Simulation summary

## freestanding (010)-oriented Hf0.5Zr0.5O2 thin film 6 cation layers thick, cut from the ferroelectric orthorhombic Pca2_1 phase, polar axis c, Hf and Zr in alternate planes, 2×1 cell, bare, doped with 2 N for O and 1 O vacancy per 53 Å² cell, dopants in the outermost cation layer
one-shot HSE06 on r2SCAN+rVV10 orbitals and geometries results
remark: the same calculation in r2SCAN+rVV10 missed its lab check; the doped film is only metastable with the dopants in the middle; includes a rearrangement of a face with the dopants in the middle
segregation energy relative to dopants at the film center (negative when segregation is favored): -0.077 eV per N

## a free-standing (0001) film of 7 cation layers cut from wurtzite (P63mc) ZnO, 2×2 cell, with 2 × (OH⁻ added on the positive face and H⁺ added on the negative face), doped with 2 N for O and 1 O vacancy per 36 Å² cell, dopants in the outermost cation layer at the polarization's negative face
PBEsol on r2SCAN+rVV10 geometries results
remark: the same calculation in r2SCAN+rVV10 missed its lab check; unsure, as the film's gap is nearly or fully closed in r2SCAN+rVV10 with the dopants in the middle
segregation energy relative to dopants at the film center (negative when segregation is favored): -1.170 eV per N

## substrate-free HfO2 film 6 cation layers thick, cut parallel to the (001) plane of the antipolar Pbca crystal, indexed on a 10.0 × 5.2 × 5.0 Å cell, bare, doped with 2 N for O and 1 O vacancy per 52 Å² cell, dopants in the outermost cation layer
r2SCAN+rVV10 results
remark: this method missed its lab check; includes a rearrangement of a face with the dopants in the middle
segregation energy relative to dopants at the film center (negative when segregation is favored): -1.126 eV per N

## free-standing (0001) film of 6 cation layers cut from hexagonal (P-3m1) La2O3, indexed on a 3.9 × 3.9 × 6.1 Å cell, 2×2 cell, bare, doped with 2 N for O and 1 O vacancy per 53 Å² cell, dopants in the second cation layer
r2SCAN+rVV10 results
remark: this method missed its lab check
segregation energy relative to dopants at the film center (negative when segregation is favored): 0.112 eV per N

## freestanding (0001)-oriented α-Al2O3 (corundum structure, R-3c) film 7 cation layers thick, indexed on a 4.8 × 4.8 × 13.0 Å cell, 2×2 cell, bare, doped with 2 N for O and 1 O vacancy per 78 Å² cell, dopants in the second cation layer
PBEsol on r2SCAN+rVV10 geometries results
remark: the same calculation in r2SCAN+rVV10 missed its lab check; includes a move of the O vacancy to the surface
segregation energy relative to dopants at the film center (negative when segregation is favored): -0.970 eV per N